Calculated properties

At the HSE06 level, the (11-20) facet of KBiSSe [R3m] (8.3 Å thick film) shows an average nearest-neighbor distance of 2.735 Å, a height difference between the highest and lowest nuclei in the film of 6.970 Å and a shortest interatomic contact of 2.534 Å.
According to r2SCAN, the (10-10) facet of rhombohedral Ni3Se2 (6.9 Å thick film) has an average nearest-neighbor distance of 2.262 Å, a height difference between the highest and lowest nuclei in the film of 6.010 Å and a shortest interatomic contact of 2.213 Å.
According to PBEsol, a slab model of the (110) surface of LaYRuCu (thickness ~7 Å, Ni replacing the outermost Cu atoms) has an average nearest-neighbor distance of 2.831 Å, a vertical height h between the lowest and highest atoms of 5.210 Å and a nearest-neighbor distance between a substituted site and the rest of the film of 2.704 Å.
According to r2SCAN, the (10-10) facet of TiNbGe [P-62m] (11.9 Å thick film) has an average nearest-neighbor distance of 2.605 Å, a height difference between the highest and lowest nuclei in the film of 10.34 Å and a shortest interatomic contact of 2.523 Å.
According to r2SCAN, the (110) facet of La5NS4 [I4/mmm] (11.5 Å thick film) has an average nearest-neighbor distance of 2.699 Å, a height difference between the highest and lowest nuclei in the film of 8.992 Å and a shortest interatomic contact of 2.320 Å.
According to r2SCAN, the (10-10) facet of Cu2Si [P-62m] (15.9 Å thick film) has an average nearest-neighbor distance of 2.440 Å, a height difference between the highest and lowest nuclei in the film of 14.17 Å and a shortest interatomic contact of 2.331 Å.
According to PBEsol, a slab model of the (100) surface of Zn2Ge3O8 (thickness ≈ 10 Å, indices referred to the ordered cell, Cd substituted for the outermost Zn) has an average nearest-neighbor distance of 1.896 Å, a vertical height h between the lowest and highest atoms of 8.465 Å and a nearest-neighbor distance between a substituted site and the rest of the film of 2.036 Å.
According to r2SCAN, the (11-20) facet of LaAu2ZnAl2 [P-3m1] (6.6 Å thick film) has an average nearest-neighbor distance of 2.701 Å, a height difference between the highest and lowest nuclei in the film of 4.876 Å and a shortest interatomic contact of 2.536 Å.